First-principles data

Within r2SCAN ΔSCF on r2SCAN+rVV10 geometries, an Al atom (bonded to 3 C, and to 2 Ni and Al of the surface) of intact adsorbed AlMe3 on clean NiAl(110) surface (coverage 1.08 per nm²) (remark: its lab check passed, but had no case like this) is found to have an Al 2p3/2 core-level shift with respect to the substrate line of -0.07 eV, an Al 2p3/2 CLS in the initial-state approximation, relative to the substrate peak of -0.68 eV and a final-state (screening) contribution to the Al 2p3/2 binding energy shift from the substrate line of 0.61 eV.

Within HSE06 ΔSCF on r2SCAN+rVV10 geometries, a surface Al atom (bonded to 3 O, and to N of the adsorbate; 0.3 Å above the adsorbate-free surface's top heavy atom; one of 2 alike) beside reacted Ta(NMe2)5 (split into C8H24N4Ta (on Al and O) and C2H6N (on Al)) on pristine (0001) facet of α-phase Al2O3 (coverage 0.73 per nm²) (remark: its lab check passed, but had no case like this; other products may be lower) is found to have an Al 2p3/2 core-level shift with respect to the substrate line of -0.66 eV.

Within r2SCAN ΔSCF on r2SCAN+rVV10 geometries, a surface Al atom (bonded to 3 N, and to C of the adsorbate; 0.2 Å above the adsorbate-free surface's top heavy atom) beside reacted SiHMe3 (split into C2H7Si (on Al and N) and CH3 (on Al)) on bare AlN(10-10) (coverage 1.08 per nm²) (remark: its lab check passed, but had no case like this; other products may be lower) is found to have an Al 2p3/2 core-level shift with respect to the substrate line of 0.38 eV, an Al 2p3/2 CLS in the initial-state approximation, relative to the substrate peak of 0.20 eV and a final-state (screening) contribution to the Al 2p3/2 binding energy shift from the substrate line of 0.18 eV.

A surface Al atom (bonded to 6 Ru and 2 Al, and to F of the adsorbate; level with the adsorbate-free surface's top heavy atom; one of 2 alike) beside reacted CF3 (split into CF (on Ru) and 2 × F (on Al and Ru)) on clean RuAl(110) surface (coverage 1.00 per nm²) was studied in r2SCAN ΔSCF on r2SCAN+rVV10 geometries (remark: its lab check passed, but had no case like this; other products may be lower), where its Al 2p3/2 core-level shift with respect to the substrate line equals 0.86 eV, its Al 2p3/2 CLS in the initial-state approximation, relative to the substrate peak equals 0.78 eV and its final-state (screening) contribution to the Al 2p3/2 binding energy shift from the substrate line equals 0.08 eV.

Within HSE06 ΔSCF on r2SCAN+rVV10 geometries, an Al atom (in CH5AlN; bonded to N and C, and to 2 O of the surface) of the adsorbed product of the step O-AlMe2* + NH3 → O-AlMe(NH2)* + CH4 (earlier: AlMe3 monomer binds at O-H and loses Me as CH4) on α-cristobalite SiO2(101) with 4.9 single silanols per nm² (coverage 0.61 per nm²) (remark: not checked against measurements; the product may have lower forms) is found to have an Al 2p3/2 XPS binding energy relative to that of Al with 3 C neighbours in trimethylaluminium vapour of 0.15 eV.

An Al atom (bonded to 3 C, and to O of the surface) of intact adsorbed AlEt3 on bare amorphous InGaZnO4 (coverage 0.86 per nm²) was studied in r2SCAN ΔSCF on r2SCAN+rVV10 geometries (remark: not checked against measurements; one small patch, and a learned potential made the glass; at best metastable, as a reacted form is lower), where its binding-energy shift of the Al 2p3/2 photoelectron peak relative to the Al site with 3 Al–C bonds in the gas-phase AlEt3 precursor equals -0.20 eV, its initial-state part of the Al 2p3/2 shift (relative to Al bonded to 3 C in gaseous AlEt3) equals 1.01 eV and its final-state (screening) part of the Al 2p3/2 shift (relative to Al bonded to 3 C in gaseous AlEt3) equals -1.21 eV.